* monoclinic ordered Zr0.75Ti0.25CoGe in Pm, no. 6, +1.6% axial strain in the [100] direction: PBEsol electronic density of states near the Fermi level (within about 0.4 eV) 0.737 states/eV per atom, strain energy 2.182 meV/atom, uniaxial normal stress (compression negative) 3.159 GPa
* trigonal Hf2NbS3Te3 in P3m1, no. 156, (0001) in-plane biaxial strain of -3%, no out-of-plane cell relaxation: HSE06+D3(BJ) electronic density of states near the Fermi level (within about 0.2 eV) 0.347 states/eV per atom
* ilmenite-type zinc metatitanate in R-3, no. 148, +1% axial strain in the [0001] direction: revTPSS hole effective mass (harmonic mean over directions) 1.401 mₑ
* triclinic C10HgMn2O10 in P-1, no. 2, biaxially strained by +3% in the (010) plane: r2SCAN calculated direct band gap 3.078 eV